Formula  Symmetry  Method  Isotropic aggregate VS [km/s]  Elastic Debye temperature θD [K]
NiCo3H4  Pm-3m  PET-OMat-S (machine-learned potential)  3.149  567.5
InScFeS4  Imma  MACE-MPA-0 (machine-learned potential)  2.570  310.5
GaInS3  R3c  PET-OMat-S (machine-learned potential)  1.991  243.2
CdZnNa4S4  I222  GGA-PBEsol  2.003  238.1
W2VSiGe5  Cm  MACE-MPA-0 (machine-learned potential)  3.574  476.9
V8MoNbSi6  I-42m  PET-MAD-S 1.6 (machine-learned potential)  4.369  607.0
In2SeS  Pmn21  GGA-PBE  1.668  181.0
CsRbBa2I6  Pmn21  PET-MAD-S 1.6 (machine-learned potential)  1.181  107.4
GaAlIn2P4  Cm  PET-MAD-S 1.6 (machine-learned potential)  3.078  359.2
Ga4CdMgO8  F-43m  GGA-PBEsol  3.319  498.4
Ca6AsNSb2  Fm-3m  GGA-PBEsol  3.045  336.4
SnSiGeO6  P1  rigid-ion Morse (force field)  1.904  245.4
Cu3Co  Pm-3m  MACE-MPA-0 (machine-learned potential)  2.529  371.3
CsAlSO  Imma  GGA-PBE  2.745  313.3
NbTiGe2  Cmmm  GGA-PBEsol  2.912  384.7
CsRbKCrF6  F-43m  PBEsol+U  1.536  199.5